Calculated properties

Crystal & System & Functional & Ga–P(leaving group) distance [Å] & Magnitude of the unstable-mode frequency [1/cm] \\
\hline
TS2 structure on the Ga–P cleavage pathway of Ga(OH)$_{2}$(H$_{2}$O)-PH$_{2}$ (a molecular model of GaP) reacting with H$_{3}$PO$_{4}$ in water & 6 further explicit waters, etchant at 1 mol/L, a path on which the metal first binds the new group; at this point: H transfer & B3LYP-D4/C-PCM & 2.370 & 1125 \\